Calculated properties

Crystal; Symmetry; Case; Functional; Volume [Å³/atom]
LiSn2C4; Amm2; -; rev-vdW-DF2; 14.9
ScInO3; Pm-3m, No. 221; -; revPBE; 13.7
YAgOSe; R3m; -; PBEsol; 18.1
GeSiCSn; P3m1, No. 156; -; rev-vdW-DF2; 18.1
ordered Hg0.5Zn0.5Te; P-4m2, No. 115; ε_[001] = -4.5%, uniaxial; PET-OMat-S (machine-learned potential); 32.7
ordered Hf0.5Ti0.5Ge; Pmma, No. 51; (001)-plane biaxial strain: +3%; PET-OMAD-S (machine-learned potential); 17.3
Nb2GeO6; P-3m1, No. 164; -; PBEsol; 10.6
NbVSi2; Cmmm, No. 65; -; PBE; 14.5